When SiOC(CH₃)(CHC(CH₃)(O))* → acac* + Si* on the Rh(100) surface (acac: acetylacetonate) is calculated with rev-vdW-DF2 (remark: the barrier may be too low, as DFT didn't follow the whole path), the O-Si distance in the transition state (breaking bond) is 2.58 Å, the magnitude of the transition state's imaginary frequency (rigid slab) is 33 cm-1, the net Bader charge on the adsorbate in the transition state is 0.25 e and the zero-point correction to the forward barrier is -0.02 eV.